Simulation summary

r2SCAN gives YTa$_2$O$_5$N (Pna2$_1$) a mean atomic volume of 12.2 Å³/atom.
r2SCAN gives Na$_4$LiAgAl$_2$F$_{12}$ (R3) a mass per unit volume of 3.56 g/cm^3, a formation energy ΔE$_{cp}$ relative to the most competing phases of 18 meV atom⁻¹ and an E$_{coh}$ per atom of 4.54 eV atom⁻¹.
DD-r2SCANH with spin-orbit coupling gives La$_2$HgO$_4$ (P$\bar{3}$m1) a calculated electronic band gap of 4.32 eV.
r2SCAN predicts that Ba$_4$HgAl$_6$O$_{14}$ (I$\bar{4}$2m) has a shear modulus of 42 GPa and a Young's modulus E of 108 GPa.
rev-vdW-DF2 predicts that MgAs$_2$I$_2$ (R$\bar{3}$m) has a mean atomic volume of 30.3 Å³/atom.
r2SCAN gives MnHg$_2$In$_4$Pb$_2$ (P2/m) a shear modulus of 14 GPa and a Young's modulus E of 38 GPa.
PBEsol predicts that CaMnAlF$_7$ (P2/m) has a mass per unit volume of 2.98 g/cm^3 and a formation energy ΔE$_{cp}$ relative to the most competing phases of 35 meV atom⁻¹.
PBEsol predicts that K$_2$LiVO$_4$ (P2$_1$/c) has a mass per unit volume of 2.61 g/cm^3.
r2SCAN, at 300 K with vibrations gives La$_8$NiRh$_5$ (I$\bar{4}$) a phonon-corrected volume V at room temperature from the r2SCAN meta-GGA of 26.14 Å³/atom.
r2SCAN gives Sc$_3$TaB$_6$ (Amm2) an E$_{form}$ of -0.80 eV atom⁻¹.
PBEsol, with independent particles predicts that C40 NbSi$_2$ (gap: HSE06, wavelength: 365, period: 100, width: 30, height: 150) has a refractive index n of the film at 365 nm of 4.12 and a film extinction coefficient at 365 nm of 2.78.
r2SCAN gives In$_4$AsSe$_3$ (Pm$\bar{3}$m) an E$_{form}$ of -0.49 eV atom⁻¹.